Simulation summary

O dangling bond (backed by three Hf) with F in place of the O near the interface of amorphous HfO2 on monolayer MoS2, 2.0 Å into the amorphous HfO2 from interface 1 / r²SCAN+rVV10 (remark: one site in one model; shallow levels aren't counted) / thermodynamically stable charge state over the entire 1L-MoS2 band gap: 0.00 e
bixbyite In2O3, Al–Al defect pair (Al_In–Al_In), charge +1, spin 1/2, on the In site with 6 O at a mean 2.18 Å and the In site with 6 O at a mean 2.19 Å, about C1 symmetry, nucleus: Al with 5 O at 1.84 to 1.95 Å, part of the defect, 2.85 Å from the atom with the most spin / HSE06 (remark: the isotropic part lacks core polarization) / ²⁷Al isotropic hyperfine coupling constant: -2.96 MHz / ²⁷Al dipolar hyperfine coupling b (A_∥ = a_iso + 2b): 0.52 MHz
[WO2(C6H4O2)2]2− in water, distorted octahedral, singlet, ligand bound by 4 phenolic O; ligand, in any protonation state: catecholate / ωB97M-V/SMD//B3LYP-D4 with no outer waters / HOMO energy level (E_HOMO): -7.484 eV / ε_LUMO (orbital may be diffuse): 0.975 eV / continuum solvation energy: -730.3 kJ/mol / dipole moment about the center of mass: 6.46 D
In-Zn-O in the amorphous phase (In:Zn at. ratio 1:3), Zn atom (bonded to 4 O; 2.59 Å from the defect) at interstitial H (charge -1; as H on metal; nearest metals Zn at 1.6 Å, Zn at 1.7 Å, Zn at 2.0 Å, Zn at 2.6 Å and Zn at 3.4 Å) / HSE06 on r²SCAN geometries (remark: such values missed their lab check; a learned potential made the glass; usually not the lowest form at this charge) / zinc-67 quadrupolar coupling C_Q: -21.0 MHz